r2SCANh gives a neutral vacant Zn site in ZnCrPO₅ (space group P1̄, no. 2) (supercell of 32 atoms) a calculated largest spacing between adjacent energy levels near the Fermi level of 1.732 eV, a calculated gap between the highest occupied and lowest unoccupied levels of 0.877 eV, a cell spin magnetic moment of 0.000 μB and a largest atomic spin magnetic moment of 2.501 μB.
HSE06 gives Mg substituting for Ga in GaAl₅As₂Sb₄ (space group P3m1, no. 156) (1 out of 4) a calculated largest spacing between adjacent energy levels near the Fermi level of 0.587 eV and a calculated gap between the highest occupied and lowest unoccupied levels of 0.000 eV.
DSH gives Li substituting for Ag in AgNCO (space group P2₁/m, no. 11) (1 out of 8) a calculated largest spacing between adjacent energy levels near the Fermi level of 5.948 eV and a calculated gap between the highest occupied and lowest unoccupied levels of 5.948 eV.
B1WC predicts that neutral interstitial Se in ScSb₃Se₃Te₃ (space group Cm, no. 8) (supercell of 30 atoms) has a calculated largest spacing between adjacent energy levels near the Fermi level of 0.861 eV and a calculated gap between the highest occupied and lowest unoccupied levels of 0.861 eV.
HSE06 gives ordered CaSe₀.₂₅Te₀.₇₅ (space group Cmmm, no. 65) a calculated largest spacing between adjacent energy levels near the Fermi level of 2.344 eV and a calculated gap between the highest occupied and lowest unoccupied levels of 2.344 eV.
PBEsol gives Bi substituting for Ge in Sr3GeO5 (space group P-43m) (1 in 4) a calculated largest spacing between adjacent energy levels near the Fermi level of 1.388 eV and a calculated gap between the highest occupied and lowest unoccupied levels of 0.301 eV.
r2SCAN gives a neutral vacant S site in kononovite (NaMgSO₄F) (supercell of 32 atoms) a calculated largest spacing between adjacent energy levels near the Fermi level of 2.963 eV and a calculated gap between the highest occupied and lowest unoccupied levels of 2.120 eV.
HSE06 gives Sc substituting for Nb in cation-ordered rock-salt trilithium niobate (1 out of 4) a calculated largest spacing between adjacent energy levels near the Fermi level of 3.647 eV, a calculated gap between the highest occupied and lowest unoccupied levels of 1.262 eV, a cell spin magnetic moment of 2 μB and a largest atomic spin magnetic moment of 0.604 μB.